Within RPBE on r2SCAN+rVV10 geometries, a shorted capacitor of polar (Pca21) Hf0.5Zr0.5O2 (001) between Mo(110) electrodes (8 cation planes thick, ordered alloy, bcc Mo strained to fit the film, abrupt single-domain model, polarization counted from cubic fluorite, with W in place of all the outermost cations and 1 O added for each outermost cation at its top interface, polarized away from the top interface) (remark: not checked against measurements; the film became distorted at an interface) is found to have an out-of-plane internal field E_int in the film (positive if parallel to the polarization) of -3.8 MV/cm.

Within r2SCAN, InGaZnO4 (R3m) with Zr on 25% of the Ga sites (3.1×10²¹ cm⁻³) (crystal with Ga and Zn in separate layers, periodic array of neutral dopants, at the undoped r2SCAN lattice, no spin-orbit coupling) (remark: the same calculation in HSE06 missed its lab check) is found to have a Burstein–Moss shift ΔEBM (undoped host, rigid bands, same electron concentration) of 1.984 eV, a rigid-band electron optical effective mass of the undoped host at equal carrier density of 0.659 m₀ and an unscreened plasma frequency ħω_p (rigid-band model of the undoped host, same electron density) of 2.53 eV.

Within r2SCAN+rVV10, the reaction MoO2Cl2 → MoOCl2* + O* at a full inhibitor layer of acetic acid (bound by AcOH → C2H3O2* + ½ H2; 7.6 per nm²), less one molecule per cell, on clean (0001) surface of ruthenium (1.57 nm² surface unit cell) (remark: an unconfirmed saddle) is found to have a transition-state Mo–O distance (reacting atoms) of 2.74 angstrom, a transition-state Mo–Ru distance (reacting atoms) of 3.44 angstrom and a transition-state O–Ru distance (reacting atoms) of 2.02 angstrom.

Au on Si's site next to C on Si's site in diamond cubic Si in Fd-3m (net spin 1 μB at charge 0 and 2 μB at charge -1) was studied in HISS (remark: the spin is unsure; this method missed its lab check), where its (−/0) acceptor level above the valence band equals 0.73 eV and its (−/0) acceptor level below the conduction band equals 0.69 eV.